{"compound": "Mg3TeO6", "space_group": "R-3", "method": "r2SCAN+rVV10", "Fröhlich phonon emission time of a hot electron [fs]": 3.2, "hot-electron cooling rate via polar phonon emission [eV/ps]": 24.779, "hot-electron effective mass [m₀]": 0.475, "1/ε_∞ − 1/ε_0 entering the cooling rate": 0.2034}